Relaxed structures from a DFT study of interstitial O at the coincidence interface of Al-terminated θ-CuAl2(001) with Ta-terminated WC-type TaN(0001)

They can include metastable forms and reference structures, such as a clean host or a free molecule. Learned potentials proposed many of the starting structures, and made any amorphous part.

A periodic cell (Al62Cu31N45OTa60), relaxed in r2SCAN with the first 48 atoms held:
199
Lattice="6.0007 6.0007 0 -12.0015 6.0007 0 -0.9272 -0.064 23.9931" pbc="T T T"
Cu -1.676 2.666 0.045
Cu 0.016 4.354 0.049
Al -8.408 5.082 0.227
Al -3.831 6.52 0.214
Al -1 6.489 0.239
Al 1.745 6.916 0.224
Al -7.107 9.763 0.186
Al -3.812 3.678 0.258
Al -6.543 7.135 0.324
Al -4.467 9.224 0.326
Al 0.644 2.031 0.43
Al 2.367 4.183 0.426
Al 4.484 6.301 0.42
Al -0.233 8.9 1.346
N -9.531 5.256 20.32
N -7.523 7.259 20.347
N -5.535 9.249 20.348
N -1.137 2.862 20.418
N -3.934 3.651 20.368
N -6.737 4.447 20.389
N 0.883 4.844 20.41
N -1.928 5.659 20.368
N -12.331 6.046 20.366
N -4.745 6.469 20.356
N 2.879 6.842 20.411
N 0.071 7.654 20.395
N -10.321 8.055 20.365
N -2.721 8.462 20.39
N -8.333 10.058 20.376
Ta -4.314 2.047 21.843
Ta -5.137 4.861 21.806
Ta -7.973 5.676 21.791
Ta -0.339 6.023 21.839
Ta -10.721 6.429 21.774
Ta -3.154 6.846 21.805
Ta -8.712 8.436 21.81
Ta -3.969 9.682 21.793
Ta -6.727 10.421 21.815
Ta -1.525 1.22 21.89
Ta 0.488 3.234 21.888
Ta -2.366 4.076 21.852
Ta 2.478 5.23 21.939
Ta -5.948 7.657 21.87
Ta -1.124 8.832 21.93
Cu -6.841 4.748 23.86
Cu -3.059 8.53 23.858
Cu -11.805 5.641 23.961
Cu -9.945 7.494 23.956
Cu -8.204 8.453 1.945
Cu -5.784 10.888 1.927
Cu -2.848 2.029 1.958
Cu 0.63 5.504 1.996
Cu -5.354 5.319 2.063
Cu -2.587 8.078 2.081
Al -1.359 4.021 2.439
Al -9.682 6.359 2.515
Al -0.563 1.21 2.983
Al 1.478 3.228 3.034
Al -7.703 4.423 3.258
Al -3.277 6.054 3.29
Al -6.421 7.276 3.272
Al -4.49 9.225 3.262
Al -7.684 10.381 3.289
Al -4.578 3.194 3.36
Al 2.486 6.203 3.378
Al -0.501 7.258 3.389
Cu -5.476 11.307 4.248
Cu -2.461 2.31 4.308
Cu -8.559 8.134 4.265
Cu 0.424 5.173 4.381
Cu -5.52 5.259 4.441
Cu -2.516 8.252 4.468
Al -3.369 4.363 5.437
Al -10.583 7.295 5.448
Al -6.535 9.24 5.398
Al 2.528 4.264 5.542
Al 4.467 6.281 5.52
Al -6.487 3.204 5.59
Al -0.44 3.205 5.616
Al -7.591 6.116 5.627
Al 1.405 7.252 5.625
Al -4.573 7.356 5.559
Al -1.515 6.243 5.698
Al -3.524 10.251 5.686
Cu -2.539 2.35 6.693
Cu -8.536 8.194 6.657
Cu -5.546 11.337 6.652
Cu -5.328 5.24 6.807
Cu 0.543 5.218 6.859
Cu -2.49 8.292 6.941
Cu -5.192 8.98 7.414
Al -4.972 2.737 7.93
Al 1.519 3.176 7.898
Al -7.377 4.384 7.946
Al 2.661 6.151 7.896
Al -7.542 10.173 7.875
Al -9.505 6.217 7.951
Al -0.532 1.217 8.073
Al -3.03 4.587 8.08
Al -6.673 7.106 8.14
Al -1.083 6.489 8.312
Al -3.91 7.141 8.52
Cu -0.702 3.872 8.593
Cu -3.448 9.695 8.945
Cu -2.662 2.286 9
O 0.043 7.688 9.04
Cu -5.487 11.047 8.989
Cu -8.62 8.27 9.105
Cu -5.255 5.04 9.164
Al -3.891 3.616 10.813
Al -6.924 4.426 10.819
Al 0.768 4.786 10.778
Al -9.603 5.308 10.841
Al -1.959 5.633 10.847
Al 2.817 6.839 10.835
Al -10.346 8.042 10.818
Al -5.491 9.284 10.794
Al -8.328 10.048 10.788
Al -0.368 0.112 10.905
Al -1.167 2.84 10.852
Al -4.76 6.529 10.949
Al -7.478 7.193 10.873
Al 0.037 7.666 10.857
Al -2.747 8.383 10.902
Ta -1.539 1.244 13.131
Ta -4.343 2.046 13.106
Ta 0.471 3.238 13.106
Ta -2.33 4.052 13.111
Ta -5.139 4.839 13.137
Ta 2.464 5.239 13.095
Ta -7.932 5.647 13.108
Ta -0.329 6.039 13.12
Ta -10.723 6.443 13.124
Ta -5.939 7.663 13.118
Ta -8.732 8.452 13.14
Ta -1.133 8.841 13.117
Ta -3.927 9.644 13.147
Ta -6.732 10.445 13.119
Ta -3.133 6.837 13.158
N -1.141 2.856 14.589
N -3.942 3.654 14.586
N -6.744 4.452 14.588
N 0.864 4.851 14.579
N -9.539 5.258 14.589
N -1.93 5.655 14.596
N -12.342 6.056 14.588
N -4.746 6.453 14.596
N 2.856 6.851 14.584
N -7.537 7.257 14.588
N 0.059 7.65 14.588
N -10.341 8.062 14.59
N -2.734 8.453 14.598
N -5.542 9.263 14.593
N -8.348 10.062 14.585
Ta -1.536 1.251 16.034
Ta -4.334 2.048 16.03
Ta 0.465 3.252 16.031
Ta -2.333 4.048 16.032
Ta -5.133 4.847 16.029
Ta 2.465 5.252 16.03
Ta -7.933 5.651 16.023
Ta -0.331 6.048 16.034
Ta -10.737 6.455 16.024
Ta -3.132 6.848 16.035
Ta -5.934 7.651 16.026
Ta -8.736 8.454 16.025
Ta -1.131 8.848 16.034
Ta -3.933 9.652 16.026
Ta -6.737 10.456 16.025
N -1.135 2.853 17.493
N -3.934 3.649 17.486
N -6.734 4.448 17.481
N 0.867 4.852 17.494
N -9.535 5.254 17.468
N -1.931 5.651 17.488
N -12.342 6.058 17.478
N -4.736 6.453 17.48
N 2.865 6.853 17.494
N -7.535 7.255 17.472
N 0.068 7.652 17.491
N -10.339 8.06 17.478
N -2.729 8.453 17.483
N -5.537 9.255 17.473
N -8.34 10.06 17.481
Ta -4.331 2.046 18.947
Ta -2.329 4.049 18.943
Ta -5.131 4.848 18.931
Ta -7.928 5.649 18.916
Ta -0.326 6.05 18.947
Ta -10.734 6.454 18.914
Ta -3.128 6.851 18.932
Ta -5.93 7.652 18.925
Ta -8.731 8.454 18.925
Ta -3.927 9.65 18.918
Ta -6.733 10.453 18.926
Ta -1.532 1.253 18.955
Ta 0.468 3.252 18.954
Ta 2.47 5.251 18.957
Ta -1.128 8.85 18.954

A periodic cell (Al62Cu31N45OTa60), relaxed in r2SCAN with the first 48 atoms held:
199
Lattice="6.0007 6.0007 0 -12.0015 6.0007 0 -0.9272 -0.064 23.9931" pbc="T T T"
Cu -1.676 2.666 0.045
Cu 0.016 4.354 0.049
Al -8.408 5.082 0.227
Al -3.831 6.52 0.214
Al -1 6.489 0.239
Al 1.745 6.916 0.224
Al -7.107 9.763 0.186
Al -3.812 3.678 0.258
Al -6.543 7.135 0.324
Al -4.467 9.224 0.326
Al 0.644 2.031 0.43
Al 2.367 4.183 0.426
Al 4.484 6.301 0.42
Al -0.233 8.9 1.346
N -9.531 5.256 20.32
N -7.523 7.259 20.347
N -5.535 9.249 20.348
N -1.137 2.862 20.418
N -3.934 3.651 20.368
N -6.737 4.447 20.389
N 0.883 4.844 20.41
N -1.928 5.659 20.368
N -12.331 6.046 20.366
N -4.745 6.469 20.356
N 2.879 6.842 20.411
N 0.071 7.654 20.395
N -10.321 8.055 20.365
N -2.721 8.462 20.39
N -8.333 10.058 20.376
Ta -4.314 2.047 21.843
Ta -5.137 4.861 21.806
Ta -7.973 5.676 21.791
Ta -0.339 6.023 21.839
Ta -10.721 6.429 21.774
Ta -3.154 6.846 21.805
Ta -8.712 8.436 21.81
Ta -3.969 9.682 21.793
Ta -6.727 10.421 21.815
Ta -1.525 1.22 21.89
Ta 0.488 3.234 21.888
Ta -2.366 4.076 21.852
Ta 2.478 5.23 21.939
Ta -5.948 7.657 21.87
Ta -1.124 8.832 21.93
Cu -6.841 4.748 23.86
Cu -3.059 8.53 23.858
Cu -11.805 5.641 23.961
Cu -9.945 7.494 23.956
Cu -2.855 2.035 1.948
Cu -8.212 8.463 1.938
Cu -5.774 10.888 1.929
Cu 0.624 5.515 2.006
Cu -5.344 5.344 2.051
Cu -2.58 8.106 2.097
Al -1.345 4.018 2.438
Al -9.674 6.369 2.516
Al -0.559 1.213 2.965
Al 1.471 3.249 3.05
Al -4.575 3.221 3.339
Al -7.703 4.429 3.259
Al -3.27 6.073 3.294
Al -6.422 7.298 3.26
Al -4.479 9.235 3.279
Al -7.683 10.39 3.277
Al 2.501 6.211 3.372
Al -0.5 7.281 3.409
Cu -5.471 11.32 4.249
Cu -2.44 2.348 4.28
Cu -8.559 8.143 4.251
Cu 0.447 5.233 4.413
Cu -5.526 5.285 4.423
Cu -2.505 8.255 4.5
Al -3.395 4.38 5.418
Al -10.579 7.304 5.44
Al -6.537 9.25 5.381
Al 2.533 4.285 5.541
Al 4.476 6.315 5.494
Al -6.475 3.238 5.59
Al -0.401 3.25 5.58
Al -7.603 6.108 5.614
Al 1.427 7.325 5.592
Al -4.569 7.373 5.56
Al -1.524 6.233 5.744
Al -3.533 10.24 5.719
Cu -8.532 8.184 6.639
Cu -2.477 2.425 6.661
Cu -5.565 11.349 6.659
Cu -5.346 5.281 6.791
Cu 0.557 5.269 6.907
Cu -2.451 8.288 6.979
Cu -5.248 8.978 7.418
Al 1.483 3.12 7.848
Al 2.671 6.26 7.78
Al -7.605 10.187 7.839
Al -5.011 2.672 8.004
Al -7.357 4.332 7.977
Al -2.998 4.66 8.016
Al -9.517 6.189 7.952
Al -0.603 1.182 8.121
Al -6.702 7.07 8.135
Al -0.971 6.641 8.414
Al -3.959 7.155 8.503
Cu -0.698 3.915 8.606
Cu -3.485 9.704 8.925
Cu -2.689 2.352 8.966
Cu -5.559 11.015 9.001
Cu -5.25 5.006 9.141
Cu -8.641 8.248 9.087
O 2.415 5.248 10.644
Al -1.186 2.854 10.833
Al -3.937 3.623 10.801
Al -6.884 4.406 10.826
Al 0.652 4.779 10.798
Al -9.595 5.291 10.839
Al -1.961 5.643 10.814
Al -0.023 7.656 10.845
Al -10.343 8.024 10.832
Al -5.446 9.243 10.786
Al -8.235 9.987 10.76
Al -0.339 0.141 10.93
Al -4.755 6.5 10.942
Al 2.838 7.006 10.861
Al -7.474 7.169 10.858
Al -2.73 8.38 10.873
Ta -1.543 1.244 13.132
Ta -4.36 2.049 13.113
Ta 0.47 3.228 13.111
Ta -2.338 4.046 13.107
Ta -5.138 4.839 13.144
Ta 2.455 5.241 13.11
Ta -7.928 5.642 13.104
Ta -0.332 6.034 13.13
Ta -10.714 6.438 13.135
Ta -3.127 6.835 13.144
Ta -5.937 7.661 13.111
Ta -8.732 8.449 13.134
Ta -1.138 8.839 13.13
Ta -3.927 9.642 13.146
Ta -6.734 10.449 13.11
N -1.147 2.859 14.594
N -3.944 3.651 14.592
N -6.745 4.451 14.593
N 0.874 4.847 14.584
N -9.536 5.255 14.592
N -1.936 5.65 14.599
N -12.341 6.055 14.588
N -4.743 6.455 14.594
N 2.851 6.84 14.586
N -7.535 7.255 14.585
N 0.053 7.648 14.598
N -10.34 8.06 14.592
N -2.736 8.451 14.6
N -5.541 9.258 14.591
N -8.355 10.071 14.58
Ta -1.538 1.25 16.035
Ta -4.336 2.046 16.034
Ta 0.464 3.25 16.034
Ta -2.335 4.046 16.034
Ta -5.134 4.846 16.031
Ta 2.465 5.25 16.039
Ta -7.933 5.651 16.023
Ta -0.333 6.047 16.038
Ta -10.737 6.453 16.026
Ta -3.133 6.846 16.035
Ta -5.934 7.651 16.025
Ta -8.735 8.454 16.023
Ta -1.133 8.846 16.038
Ta -3.934 9.65 16.026
Ta -6.737 10.454 16.022
N -1.136 2.852 17.495
N -3.935 3.648 17.488
N -6.735 4.448 17.483
N 0.866 4.851 17.497
N -9.535 5.254 17.469
N -1.933 5.65 17.489
N -12.342 6.056 17.478
N -4.736 6.453 17.48
N 2.865 6.852 17.497
N -7.535 7.255 17.472
N 0.066 7.65 17.494
N -10.339 8.06 17.478
N -2.73 8.452 17.485
N -5.537 9.254 17.473
N -8.339 10.058 17.482
Ta -4.331 2.046 18.948
Ta -2.33 4.049 18.944
Ta -5.131 4.848 18.932
Ta -7.928 5.648 18.916
Ta -0.327 6.049 18.949
Ta -10.734 6.454 18.914
Ta -3.128 6.851 18.932
Ta -5.93 7.652 18.924
Ta -8.731 8.454 18.925
Ta -3.928 9.65 18.918
Ta -6.733 10.452 18.926
Ta -1.532 1.252 18.956
Ta 0.468 3.251 18.955
Ta 2.47 5.25 18.959
Ta -1.128 8.849 18.955

A periodic cell (Al62Cu31N45OTa60), relaxed in r2SCAN with the first 48 atoms held:
199
Lattice="6.0007 6.0007 0 -12.0015 6.0007 0 -0.9272 -0.064 23.9931" pbc="T T T"
Cu -1.676 2.666 0.045
Cu 0.016 4.354 0.049
Al -8.408 5.082 0.227
Al -3.831 6.52 0.214
Al -1 6.489 0.239
Al 1.745 6.916 0.224
Al -7.107 9.763 0.186
Al -3.812 3.678 0.258
Al -6.543 7.135 0.324
Al -4.467 9.224 0.326
Al 0.644 2.031 0.43
Al 2.367 4.183 0.426
Al 4.484 6.301 0.42
Al -0.233 8.9 1.346
N -9.531 5.256 20.32
N -7.523 7.259 20.347
N -5.535 9.249 20.348
N -1.137 2.862 20.418
N -3.934 3.651 20.368
N -6.737 4.447 20.389
N 0.883 4.844 20.41
N -1.928 5.659 20.368
N -12.331 6.046 20.366
N -4.745 6.469 20.356
N 2.879 6.842 20.411
N 0.071 7.654 20.395
N -10.321 8.055 20.365
N -2.721 8.462 20.39
N -8.333 10.058 20.376
Ta -4.314 2.047 21.843
Ta -5.137 4.861 21.806
Ta -7.973 5.676 21.791
Ta -0.339 6.023 21.839
Ta -10.721 6.429 21.774
Ta -3.154 6.846 21.805
Ta -8.712 8.436 21.81
Ta -3.969 9.682 21.793
Ta -6.727 10.421 21.815
Ta -1.525 1.22 21.89
Ta 0.488 3.234 21.888
Ta -2.366 4.076 21.852
Ta 2.478 5.23 21.939
Ta -5.948 7.657 21.87
Ta -1.124 8.832 21.93
Cu -6.841 4.748 23.86
Cu -3.059 8.53 23.858
Cu -11.805 5.641 23.961
Cu -9.945 7.494 23.956
Cu -8.191 8.434 1.928
Cu -5.764 10.876 1.925
Cu -2.844 2.017 1.955
Cu -5.314 5.321 2.05
Cu 0.607 5.509 1.992
Cu -2.584 8.066 2.099
Al -1.337 3.985 2.478
Al -9.669 6.34 2.523
Al -0.559 1.198 2.992
Al 1.473 3.213 3.028
Al -7.713 4.383 3.25
Al -7.695 10.375 3.243
Al -4.582 3.188 3.335
Al -3.274 6.039 3.335
Al -6.412 7.269 3.256
Al -4.48 9.207 3.281
Al 2.47 6.179 3.358
Al -0.51 7.261 3.417
Cu -8.553 8.113 4.229
Cu -5.484 11.283 4.244
Cu -2.501 2.267 4.305
Cu 0.404 5.167 4.373
Cu -5.545 5.254 4.417
Cu -2.525 8.215 4.516
Al -6.547 9.245 5.347
Al -10.559 7.253 5.393
Al -0.461 3.143 5.499
Al 2.499 4.222 5.499
Al -3.445 4.293 5.452
Al 4.418 6.224 5.489
Al -6.484 3.199 5.566
Al -7.627 6.065 5.599
Al 1.381 7.215 5.626
Al -4.596 7.346 5.584
Al -1.574 6.157 5.743
Al -3.56 10.187 5.76
Cu -8.494 8.165 6.62
Cu -2.584 2.274 6.677
Cu -5.592 11.336 6.656
Cu 0.503 5.144 6.842
Cu -5.383 5.231 6.785
Cu -2.415 8.226 7.001
Cu -5.364 8.964 7.432
Al 1.43 2.961 7.728
Al -7.719 10.278 7.801
Al -5.097 2.712 7.956
Al -7.411 4.328 7.971
Al -9.557 6.211 7.981
Al -0.759 1.054 8.126
Cu -0.884 3.589 8.102
Al -3.057 4.661 8.056
Al 2.309 6.175 8.144
Al -6.736 7.019 8.139
Al -0.915 6.515 8.414
Al -4.009 7.16 8.482
Cu -3.541 9.679 8.883
Cu -2.804 2.332 8.982
Cu -5.602 10.992 8.997
Cu -5.288 5.015 9.143
Cu -8.629 8.3 9.061
O 0.467 3.29 10.724
Al -1.308 2.853 10.816
Al -3.962 3.623 10.806
Al -6.885 4.416 10.836
Al 0.884 5.058 10.85
Al -9.598 5.247 10.826
Al 2.819 6.88 10.844
Al 0.001 7.677 10.804
Al -10.253 7.969 10.807
Al -5.489 9.254 10.806
Al -8.283 10.046 10.806
Al -0.383 0.098 10.935
Al -1.957 5.698 10.861
Al -4.754 6.506 10.938
Al -7.479 7.186 10.851
Al -2.75 8.409 10.868
Ta -1.534 1.26 13.129
Ta -4.348 2.05 13.11
Ta 0.476 3.26 13.106
Ta -2.334 4.061 13.107
Ta -5.135 4.842 13.142
Ta 2.488 5.252 13.117
Ta -7.934 5.651 13.099
Ta -0.329 6.048 13.146
Ta -10.725 6.456 13.115
Ta -3.128 6.846 13.148
Ta -5.934 7.658 13.114
Ta -8.724 8.461 13.139
Ta -1.134 8.843 13.125
Ta -3.928 9.648 13.147
Ta -6.719 10.442 13.137
N -1.125 2.866 14.585
N -3.94 3.655 14.591
N -6.743 4.454 14.589
N 0.871 4.846 14.586
N -9.535 5.262 14.588
N -1.934 5.659 14.602
N -12.337 6.062 14.589
N -4.742 6.459 14.596
N 2.856 6.865 14.596
N -7.536 7.256 14.586
N 0.06 7.659 14.602
N -10.352 8.08 14.583
N -2.734 8.457 14.601
N -5.539 9.262 14.598
N -8.339 10.065 14.595
Ta -1.533 1.257 16.035
Ta -4.332 2.052 16.036
Ta 0.468 3.257 16.039
Ta -2.331 4.052 16.033
Ta -5.132 4.85 16.03
Ta 2.469 5.256 16.037
Ta -7.933 5.654 16.022
Ta -0.33 6.052 16.041
Ta -10.735 6.459 16.022
Ta -3.131 6.851 16.037
Ta -5.933 7.653 16.027
Ta -8.734 8.457 16.025
Ta -1.13 8.851 16.037
Ta -3.931 9.655 16.027
Ta -6.733 10.459 16.029
N -1.135 2.856 17.495
N -3.933 3.652 17.488
N -6.734 4.451 17.482
N 0.869 4.856 17.499
N -9.534 5.257 17.468
N -1.931 5.654 17.49
N -12.339 6.061 17.479
N -4.735 6.455 17.481
N 2.867 6.856 17.497
N -7.534 7.257 17.472
N 0.068 7.655 17.495
N -10.337 8.062 17.479
N -2.729 8.455 17.485
N -5.535 9.257 17.475
N -8.338 10.061 17.483
Ta -4.33 2.048 18.949
Ta -2.329 4.051 18.944
Ta -5.131 4.85 18.932
Ta -7.928 5.65 18.916
Ta -0.326 6.052 18.95
Ta -10.732 6.455 18.914
Ta -3.128 6.853 18.933
Ta -5.93 7.653 18.925
Ta -8.73 8.455 18.925
Ta -3.927 9.651 18.918
Ta -6.732 10.454 18.927
Ta -1.53 1.254 18.956
Ta 0.469 3.253 18.956
Ta 2.471 5.253 18.959
Ta -1.127 8.851 18.955

A periodic cell (Al62Cu31N45OTa60), relaxed in r2SCAN with the first 48 atoms held:
199
Lattice="6.0007 6.0007 0 -12.0015 6.0007 0 -0.9272 -0.064 23.9931" pbc="T T T"
Cu -1.676 2.666 0.045
Cu 0.016 4.354 0.049
Al -8.408 5.082 0.227
Al -3.831 6.52 0.214
Al -1 6.489 0.239
Al 1.745 6.916 0.224
Al -7.107 9.763 0.186
Al -3.812 3.678 0.258
Al -6.543 7.135 0.324
Al -4.467 9.224 0.326
Al 0.644 2.031 0.43
Al 2.367 4.183 0.426
Al 4.484 6.301 0.42
Al -0.233 8.9 1.346
N -9.531 5.256 20.32
N -7.523 7.259 20.347
N -5.535 9.249 20.348
N -1.137 2.862 20.418
N -3.934 3.651 20.368
N -6.737 4.447 20.389
N 0.883 4.844 20.41
N -1.928 5.659 20.368
N -12.331 6.046 20.366
N -4.745 6.469 20.356
N 2.879 6.842 20.411
N 0.071 7.654 20.395
N -10.321 8.055 20.365
N -2.721 8.462 20.39
N -8.333 10.058 20.376
Ta -4.314 2.047 21.843
Ta -5.137 4.861 21.806
Ta -7.973 5.676 21.791
Ta -0.339 6.023 21.839
Ta -10.721 6.429 21.774
Ta -3.154 6.846 21.805
Ta -8.712 8.436 21.81
Ta -3.969 9.682 21.793
Ta -6.727 10.421 21.815
Ta -1.525 1.22 21.89
Ta 0.488 3.234 21.888
Ta -2.366 4.076 21.852
Ta 2.478 5.23 21.939
Ta -5.948 7.657 21.87
Ta -1.124 8.832 21.93
Cu -6.841 4.748 23.86
Cu -3.059 8.53 23.858
Cu -11.805 5.641 23.961
Cu -9.945 7.494 23.956
Cu -8.169 8.439 1.932
Cu -5.749 10.864 1.917
Cu -2.835 1.999 1.96
Cu 0.676 5.485 2.012
Cu -5.268 5.271 2.063
Cu -2.531 7.971 2.075
Al -1.287 3.97 2.439
Al -9.625 6.339 2.511
Al -0.507 1.177 2.973
Al 1.548 3.219 3.049
Al -6.354 7.246 3.236
Al -4.43 9.178 3.229
Al -7.652 4.398 3.259
Al -3.198 5.965 3.35
Al -7.648 10.368 3.273
Al -4.527 3.19 3.384
Al 2.516 6.203 3.422
Al -0.433 7.237 3.426
Cu -5.412 11.263 4.225
Cu -2.393 2.317 4.29
Cu -8.458 8.118 4.25
Cu 0.492 5.171 4.434
Cu -5.45 5.252 4.447
Cu -2.461 8.224 4.451
Al -6.406 9.194 5.336
Al -10.425 7.182 5.383
Al -0.323 3.096 5.48
Al 2.605 4.263 5.529
Al 4.533 6.218 5.501
Al -6.414 3.191 5.606
Al -3.358 4.313 5.593
Al -7.514 6.04 5.619
Al -4.445 7.283 5.619
Al -1.475 6.219 5.728
Al 1.419 7.201 5.726
Al -3.474 10.195 5.66
Cu -8.312 8.136 6.629
Cu -5.482 11.266 6.637
Cu -2.44 2.209 6.658
Cu -5.325 5.246 6.831
Cu -2.421 8.286 6.912
Cu 0.522 5.068 7.002
Cu -5.231 8.889 7.438
Al 1.631 2.845 7.576
Al -1.816 4.447 7.831
Al -7.571 10.238 7.837
Al -4.551 3.053 7.905
Al -9.377 6.086 7.917
Al -7.275 4.173 8.035
Al -0.501 1.055 8.053
Al 2.523 6.218 8.068
Al -6.604 6.965 8.216
Al -0.611 7.025 8.238
Al -3.728 6.859 8.415
Cu -3.457 9.559 8.913
Cu -2.458 2.323 8.999
Cu -0.029 3.357 9.039
O -2.14 5.89 8.982
Cu -5.444 10.975 8.978
Cu -8.535 8.251 9.063
Cu -5.288 5.015 9.206
Al 1.619 2.091 10.74
Al -3.93 3.584 10.778
Al -6.917 4.412 10.839
Al 0.799 4.906 10.814
Al -9.606 5.284 10.809
Al -1.967 5.656 10.845
Al 2.811 6.861 10.822
Al 0.04 7.671 10.847
Al -5.511 9.268 10.793
Al -8.318 10.051 10.772
Al -0.378 0.107 10.877
Al -4.753 6.553 10.921
Al -7.483 7.159 10.865
Al -2.755 8.435 10.936
Al -1.25 2.88 10.972
Ta -1.549 1.238 13.137
Ta -4.353 2.045 13.11
Ta 0.463 3.243 13.138
Ta -2.358 4.065 13.126
Ta -5.145 4.845 13.133
Ta 2.456 5.243 13.096
Ta -7.946 5.651 13.104
Ta -0.348 6.043 13.133
Ta -10.739 6.455 13.102
Ta -3.137 6.844 13.144
Ta -5.945 7.663 13.11
Ta -8.746 8.457 13.122
Ta -1.135 8.844 13.14
Ta -3.94 9.656 13.149
Ta -6.737 10.442 13.112
N -1.153 2.858 14.596
N -3.955 3.654 14.592
N -6.749 4.458 14.59
N 0.855 4.856 14.587
N -9.549 5.265 14.585
N -1.945 5.659 14.603
N -12.347 6.057 14.583
N -4.75 6.457 14.591
N 2.845 6.853 14.59
N -7.545 7.259 14.58
N 0.053 7.652 14.597
N -10.348 8.066 14.587
N -2.744 8.458 14.599
N -5.55 9.263 14.591
N -8.354 10.061 14.58
Ta -1.542 1.253 16.035
Ta -4.341 2.049 16.035
Ta 0.458 3.254 16.035
Ta -2.341 4.05 16.038
Ta -5.14 4.85 16.029
Ta 2.459 5.253 16.032
Ta -7.94 5.655 16.02
Ta -0.338 6.051 16.04
Ta -10.743 6.457 16.019
Ta -3.139 6.852 16.036
Ta -5.94 7.654 16.023
Ta -8.741 8.456 16.021
Ta -1.138 8.851 16.038
Ta -3.94 9.655 16.025
Ta -6.743 10.457 16.022
N -1.14 2.854 17.495
N -3.939 3.651 17.488
N -6.739 4.451 17.482
N 0.863 4.854 17.497
N -9.54 5.257 17.466
N -1.937 5.653 17.49
N -12.345 6.058 17.477
N -4.741 6.455 17.48
N 2.861 6.853 17.495
N -7.539 7.257 17.47
N 0.062 7.653 17.494
N -10.343 8.061 17.477
N -2.735 8.455 17.485
N -5.541 9.256 17.472
N -8.344 10.06 17.479
Ta -4.333 2.047 18.948
Ta -2.332 4.05 18.945
Ta -5.134 4.849 18.932
Ta -7.931 5.65 18.915
Ta -0.329 6.051 18.949
Ta -10.736 6.455 18.913
Ta -3.131 6.853 18.933
Ta -5.933 7.653 18.924
Ta -8.733 8.455 18.924
Ta -3.93 9.651 18.917
Ta -6.735 10.453 18.925
Ta -1.534 1.253 18.956
Ta 0.466 3.252 18.955
Ta 2.468 5.252 18.958
Ta -1.131 8.851 18.955
